Calculated properties

compound & symmetry & system & method & remark & result \\
\hline
InGaZnO$_4$ with an amorphous structure & - & O atom (bonded to 1 In and 3 Ga; 3.15 Å from the defect) at an O vacancy holding one H (charge +1; as H on metal; the missing O was bonded to 2 In, 1 Ga and 1 Zn; nearest metals In at 2.0 Å, Zn at 2.1 Å, Ga at 2.2 Å, In at 2.8 Å and Zn at 3.2 Å) & DFT (r2SCAN) & not checked against measurements; a learned potential made the glass; without the cell's charged background, about 0.2 eV higher per unit of positive charge; with the core hole its sign may differ & O 1s binding energy shift without final-state effects, relative to the O average in the defect-free film 0.47 eV; initial-state chemical shift of the O 1s XPS binding energy from the same atom's defect-free value 0.13 eV \\
amorphous-phase Zn$_2$SiO$_4$ & - & reaction Si-O + HF → Si-F + H-O of one molecule with one Si-O bond, at one 1.64 Å bond picked for a low transition state, with the attacked Si bonded to 4 O, and the leaving O to 1 Si and 2 Zn at angles of 108° and 125° to the bond & PBE0-D3(BJ) on r2SCAN+rVV10 geometries & the same calculation in r2SCAN+rVV10 missed its lab check on reaction energies; a learned potential made the glass; other bonds change too; the search is unsure in glasses with a metal; includes a lasting rearrangement of the glass & Δ$_r$E relative to the infinitely separated molecule and glass, negative if exoergic -0.36 eV \\
isolated Co adatom on one Ni layer pseudomorphic with Ru(0001) & - & - & RPBE & not checked against measurements; it's partly embedded in the top layer; the added element's arrangement is assumed & activation energy for adatom hopping along the easiest direction 0.151 eV; adatom–substrate atom exchange barrier 0.489 eV \\
amorphous 2:1:1 indium-gallium-zinc oxide & - & O atom (bonded to 2 In and 1 Zn; to 2 In, 1 Ga and 1 Zn without the defect; 2.89 Å from the defect) at interstitial H (charge -1; as H on metal; nearest metals Zn at 1.6 Å, In at 2.1 Å, Ga at 2.7 Å, Zn at 2.8 Å and In at 3.2 Å) & DFT (r2SCAN) & not checked against measurements; a learned potential made the glass; usually not the lowest form at this charge; without the cell's charged background, about 0.2 eV higher per unit of positive charge; with the core hole its sign may differ & O 1s binding energy shift without final-state effects, relative to the O average in the defect-free film -0.28 eV; initial-state chemical shift of the O 1s XPS binding energy from the same atom's defect-free value -0.12 eV \\
gas-phase reaction GaCl2(OtBu) → GaCl2(OH) + Me2C=CH2 & - & - & ωB97M(2)//PBE0-D3(BJ) & not checked against measurements & ΔH^‡(298 K), single step 225.9 kJ mol⁻¹ \\
monoclinic ZrO2 & P21/c & Al on Zr's site, charge -1, no free-carrier scattering, 1e20 defects/cm³, averaged over directions & HSE06 (partly with r2SCAN force constants) + T-matrix and Boltzmann transport & the same calculation in r2SCAN missed its lab check on dopants that give free carriers; the defect's scattering is probably a little low; the host's anharmonic force constants fit less well than usual & lattice thermal conductivity κ$_L$ at 300 K for a boundary mean free path of 20 nm 4.59 W/mK; lattice thermal conductivity κ$_L$ at 300 K for a boundary mean free path of 100 nm 6.65 W/mK; lattice thermal conductivity κ$_L$ at 300 K for a boundary mean free path of 1000 nm 8.86 W/mK \\
low-cristobalite SiO$_2$ (101) facet terminated by single silanols at 4.9/nm² & - & N atom (in a molecule with no bond to the surface; bonded to 2 C and Si; accepting an H bond from O) of intact adsorbed SiMe2(NMe2)2, coverage 0.61 per nm² & r2SCAN ΔSCF on r2SCAN+rVV10 geometries & not checked against measurements & N 1s BE shift referenced to N attached to 2 C and one Si in BDMADMS vapor 0.77 eV; initial-state contribution to ΔE$_B$(N 1s), referenced to the N site with one Si and 2 C neighbors in Si(CH3)2[N(CH3)2]2(g) 1.53 eV; final-state contribution to the N 1s binding-energy shift relative to N bonded to 2 C and Si in gas-phase SiMe2(NMe2)2 -0.76 eV \\
first intermediate in the aqueous cleavage of the Si-O bond of Si(OH)2-O in the ring Si(OH)2O(Si(OH)2O)2 (a cluster model of strained SiO2) by HF with H3O⁺ & - & 3 further explicit waters, etchant at 1 mol/L, its parts already together, associative path; at this point: adduct & ωB97M-V/SMD//B3LYP-D4 & - & Wiberg index of the scissile Si–O bond to the leaving group 0.64; charge of the central Si in Knizia's intrinsic atomic orbital scheme 1.93 e; IAO-derived partial atomic charge on the O being displaced -1.02 e; Wiberg bond index of the newly formed Si–F bond 0.51 \\